Simulation summary

PdSeI₂ (P2₁/m, #11) | LDA | density of states within about 0.4 eV of the Fermi level: 0.322 states/eV per atom